Computed values

organosilicate glass (SiCOH) with two methyl groups to three Si (modelled as Si27C18O45H54), one N2 molecule, at one cell's bottleneck, centred 1.8 Å from the nearest atom of the undisturbed glass, closest contact N to H 2.45 Å by r²SCAN+rVV10 (remark: not checked against measurements; the glass is a bond-switching model; the gas only turns or shifts at the saddle; the top is approximate, as no saddle converged) → Ea for permeation (highest transition state on the easiest route through the glass vs. the free gas) 0.15 eV, Ea for diffusion (highest transition state on the easiest route through the glass vs. the most stable site) 0.39 eV, zero-point vibrational energy correction to the permeation barrier height 0.03 eV
glassy SiO2 of low density, one He atom, one amorphous cell, at its Si9O9 ring bottleneck, nearest atom 2.69 Å from the center in the gas-free matrix, minimum penetrant–matrix distance He–O 2.71 Å by rev-vdW-DF2 on r²SCAN+rVV10 geometries (remark: not checked against measurements; the glass is a bond-switching model) → Ea for permeation (highest transition state on the easiest route through the glass vs. the free gas) 0.00 eV, Ea for diffusion (highest transition state on the easiest route through the glass vs. the most stable site) 0.05 eV
amorphous SiOCN with 11% H (modelled as Si40O40N18C10H14), one NH3 molecule, at one cell's bottleneck, in a ring of 10 Si, 3 N and 7 O atoms, centred 2.12 Å from the nearest atom of the undisturbed glass, closest contact H to H 1.96 Å by r²SCAN+rVV10 (remark: not checked against measurements; the glass is a bond-switching model) → Ea for permeation (highest transition state on the easiest route through the glass vs. the free gas) -0.27 eV, Ea for diffusion (highest transition state on the easiest route through the glass vs. the most stable site) 0.38 eV, zero-point vibrational energy correction to the permeation barrier height 0.10 eV
Si46N32C26H28 model of a-SiCN:H at 21 at% H, one Ar atom, at the bottleneck window of one cell, a ring made up of 6 Si, 3 C and 3 N, centered 1.29 Å from the nearest atom of the guest-free glass, shortest contact r(Ar···H) = 1.98 Å by rev-vdW-DF2 on r²SCAN+rVV10 geometries (remark: not checked against measurements; the glass is a bond-switching model) → Ea for permeation (highest transition state on the easiest route through the glass vs. the free gas) 4.77 eV, Ea for diffusion (highest transition state on the easiest route through the glass vs. the most stable site) 5.07 eV
organosilicate glass (SiCOH) with one methyl group to each Si (modelled as Si22C22O33H66), one N2 molecule by r²SCAN+rVV10 (remark: not checked against measurements; the glass is a bond-switching model; in some cells what the saddle joins is unconfirmed, or a lower path may be missing, or the top is approximate, as no saddle converged, or the gas only turns or shifts at the saddle, or one of the path's saddles is unconfirmed, so the barrier may be too low) → median permeation barrier over 5 cells (highest point on the lowest-barrier path through the glass, relative to the free gas) 0.20 eV, E_perm incl. ZPE (top of easiest path through the glass vs. free gas, median of 5 cells) 0.23 eV, median percolation barrier for diffusion through 5 glass cells, each measured from its deepest site 0.42 eV, median ZPE-corrected diffusion barrier over 5 cells, from the most stable site to the highest point of the easiest path through the amorphous network 0.43 eV
a-SiOC (9 at.% C, H-free, Si42C10O64 supercell), one triplet O2 molecule, one simulation cell's bottleneck, Si6C1O5 ring, centered 1.7 Å from the closest atom of the pristine glass, closest contact O···O = 2.31 Å by r²SCAN+rVV10 (remark: not checked against measurements; the glass is a bond-switching model; the search can miss sites where the gas takes an electron or reacts) → Ea for permeation (highest transition state on the easiest route through the glass vs. the free gas) 2.12 eV, Ea for diffusion (highest transition state on the easiest route through the glass vs. the most stable site) 2.45 eV, zero-point vibrational energy correction to the permeation barrier height 0.07 eV
Si36N22C28H54 model of a-SiCN:H at 39 at% H, one NO molecule, at the bottleneck window of one cell, a ring made up of 12 Si, 5 C and 7 N, centered 1.37 Å from the nearest atom of the guest-free glass, shortest contact r(O···H) = 2.02 Å by r²SCAN+rVV10 (remark: not checked against measurements; the glass is a bond-switching model; the search can miss sites where the gas takes an electron or reacts; the top is approximate, as no saddle converged) → Ea for permeation (highest transition state on the easiest route through the glass vs. the free gas) 1.01 eV, Ea for diffusion (highest transition state on the easiest route through the glass vs. the most stable site) 1.42 eV, zero-point vibrational energy correction to the permeation barrier height 0.05 eV
low-k organosilicate glass (SiCOH) with a 1:3 CH3:Si ratio (Si30C10O55H30 supercell), one HCl molecule, single-cell bottleneck, center-to-nearest-atom distance 1.31 Å in the pristine glass, closest gas–glass approach 2.37 Å between H and H by r²SCAN on r²SCAN+rVV10 geometries (remark: not checked against measurements; the glass is a bond-switching model; what the saddle joins is unconfirmed; a lower path may be missing; the top is approximate, as no saddle converged) → Ea for permeation (highest transition state on the easiest route through the glass vs. the free gas) 0.79 eV, Ea for diffusion (highest transition state on the easiest route through the glass vs. the most stable site) 1.02 eV